Computed values

With r2SCAN molecular dynamics, we obtain for one impact of a neutral 50 eV Ar atom on clean (100) surface of silicon with buckled dimers in a p(2×2) arrangement (incident at 30° from the normal, on a line that passes 0.40 Å from Si 0.7 Å below the top and 1.33 Å from Si 1.4 Å below the top, slab at 0 K) (remark: not checked against measurements; the slab is thin for this impact; one trajectory, not a mean) a kinetic energy of the scattered Ar of 6.80 eV, an E_out/Ein for reflected Ar of 13.6 %, an outgoing angle of the reflected argon atom with respect to the surface normal of 53 ° and a deflection angle of the reflected Ar from its incoming direction of 109 °. Calculations on one impact of a neutral 14 eV Ar atom on C(0001) (graphite) (projectile launched 60° from the normal, aimed to miss one top-layer carbon atom by 1.38 Å and another by 1.31 Å, 0 K substrate) with PBEsol molecular dynamics (remark: not checked against measurements; one trajectory, not a mean) yield a kinetic energy of the scattered Ar of 9.61 eV and an E_out/Ein for reflected Ar of 68.6 %. Calculations on one impact of a neutral 15 eV Ar atom on adsorbate-free W(110) (normal incidence, aimed 0.1 Å from the topmost W atom, impact parameters 0.10 Å to top-layer W and 1.48 Å to W lying 2.1 Å below the top, slab temperature 0 K) with r2SCAN molecular dynamics (remark: not checked against measurements; one trajectory, not a mean) yield a kinetic energy of the scattered Ar of 8.09 eV, an E_out/Ein for reflected Ar of 53.9 %, an outgoing angle of the reflected argon atom with respect to the surface normal of 6 ° and a deflection angle of the reflected Ar from its incoming direction of 174 °. With r2SCAN molecular dynamics, we obtain for one impact of a neutral 15 eV Ar atom on amorphous SiO2 (1.4 free OH nm⁻²) (incident along the normal, aimed at a point 0.1 Å from the middle of the widest gap between the top atoms, on a line that passes 0.78 Å from O 3.4 Å below the top and 1.48 Å from Si 3.7 Å below the top, slab at 0 K) (remark: not checked against measurements; the total energy wasn't well conserved; one trajectory, not a mean; a learned potential made the glass) a kinetic energy of the scattered Ar of 1.92 eV and an E_out/Ein for reflected Ar of 12.8 %. Calculations on one impact of a neutral 15 eV Ar atom on adsorbate-free Cu(111) (incident along the normal, on a line that passes 0.71 Å from Cu at the top and 1.90 Å from Cu at the top, slab at 0 K) with r2SCAN molecular dynamics (remark: not checked against measurements; one trajectory, not a mean) yield a kinetic energy of the scattered Ar of 3.76 eV, an E_out/Ein for reflected Ar of 25.1 %, an outgoing angle of the reflected argon atom with respect to the surface normal of 30 ° and a deflection angle of the reflected Ar from its incoming direction of 150 °.